Calculated properties

[r²SCAN ΔSCF on r²SCAN+rVV10 geometries] W(110) surface with a 1/2 ML (2×1) oxygen overlayer in threefold sites, Cl atom (bonded to 3 W of the surface) of the adsorbed product of the step MoO2Cl2 → MoO2Cl* + Cl*, adsorbate coverage of 0.88 per nm² (remark: not checked against measurements; the product may have lower forms): BE(Cl 2p3/2) + Φ(adsorbate-free surface) − BE(Cl 2p3/2, Cl bonded to Mo in MoO₂Cl₂ gas) = -2.29 eV, Cl 2p3/2 BE shift, initial-state part (adsorbate-free surface WF added, reference: Cl bonded to Mo in gas-phase MoO₂Cl₂) = 0.53 eV, Cl 2p3/2 BE shift due to final-state effects, referenced to Cl bound to Mo in MoO₂Cl₂ vapor (WF of the adsorbate-free surface added to the BE) = -2.82 eV
[HSE06 on r²SCAN geometries] a-InGaO (In:Ga = 1:5), O atom (bonded to 3 Ga; 2.78 Å from the defect) at an O vacancy holding one H (charge -1; as H on metal; the missing O was bonded to 1 In and 2 Ga; nearest metals Ga at 1.7 Å, In at 1.8 Å, Ga at 2.2 Å, Ga at 3.2 Å and Ga at 3.3 Å) (remark: such values missed their lab check; a learned potential made the glass; metals trap two of the electrons, and in HSE06 such forms are almost never as stable as charge +1): ¹⁷O quadrupolar coupling constant C_Q = 4.59 MHz
[harmonic transition-state theory on r²SCAN+rVV10//rev-vdW-DF2] reaction Al(Me-amd)(C2H5)2* → Al(Me-amd)(C2H5)* + C2H5* on Al-terminated RuAl(100), Me-amd: N,N'-dimethylacetamidinate (remark: the same calculation in rev-vdW-DF2 missed its lab check on barriers): log10 of the reaction probability per gas-surface collision at 300 °C = -0.5
[transition-state theory on r²SCAN+rVV10] clean Si(001)-2×1, reaction AlCl3(g) → AlCl2* + Cl* (dissociative adsorption; the two halves go to the two atoms of one dimer) at whichever two nearby dimer atoms give the lowest path (bare Si and bare Si), 2.36 nm² cell (remark: this method missed its lab check on barriers; the saddle may be that of another motion): log10(kf/s⁻¹) at 400 °C starting from the adsorbed pre-reaction complex = 10.6, log10(kf/s⁻¹) at 600 °C starting from the adsorbed pre-reaction complex = 11.0, log10(kf/s⁻¹) at 800 °C starting from the adsorbed pre-reaction complex = 11.2, log10(kf/s⁻¹) at 1000 °C starting from the adsorbed pre-reaction complex = 11.4
[DD-r²SCAN] zinc-blende InP, Be_In–V_P pair, most stable configuration of each charge state: (+2/0) CTL above the VBM = 0.46 eV, pressure coefficient of ε(+2/0) − EV = -101 meV/GPa, pressure coefficient of EC − ε(+2/0) = 189 meV/GPa
[HSE06 ΔSCF] SiO₂ film on Si₃N₄, O atom (bonded to 1 Si at 1.66 Å and 1 As at 1.80 Å with an angle of 115°; bonded to the added As; 1.0 Å into the amorphous Si3N4 from the interface) at a Si dangling bond (backed by two N and one O) with As in place of the Si (charge 0; 0.4 Å into the amorphous Si3N4 from the interface) in a stack (remark: atoms' shifts narrowly missed their lab check; one small model of the interface; includes this model's interface dipole): O 1s BE shift (reference: mean peak position inside the amorphous SiO₂, defect absent) = -1.19 eV
[r2SCAN meta-GGA] amorphous In-Ga-Zn oxide (In:Ga:Zn = 10:1:1), In atom (bonded to 5 O; 3.79 Å from the defect) at an O vacancy with one H 2.1 Å away (charge -1; as H on metal; the missing O was bonded to 3 In and 1 Zn; the metals nearest to the vacant site are In at 1.6 Å, In at 1.8 Å, Zn at 2.4 Å, In at 2.8 Å and In at 3.5 Å) (remark: not checked against measurements; a learned potential made the glass; it may ionize in a larger cell; metals trap two of the electrons, and in HSE06 such forms are almost never as stable as charge +1; without the cell's charged background, about 0.2 eV higher per unit of positive charge; with the core hole its sign may differ): ΔEB(In 1s, initial state) with respect to the pristine-film In average = -0.20 eV, defect-induced initial-state shift in the In 1s binding energy of the same atom = 0.02 eV
[PBEsol on HSE06 geometries] BN [F-43m], N on B's site, charge +1, spin 1/2, about C3v symmetry, nucleus: B with 4 N at 1.55 to 1.57 Å, 3.79 Å from the atom with the most spin, mean of 3 alike: isotropic component of the boron-11 hyperfine interaction = 3.81 MHz, A_dip(¹¹B) (A∥ = A_iso + 2A_dip) = 0.73 MHz, ¹¹B nuclear quadrupole coupling eQV_zz/h = 0.10 MHz, net spin within the atom's Voronoi cell = 0.005 electrons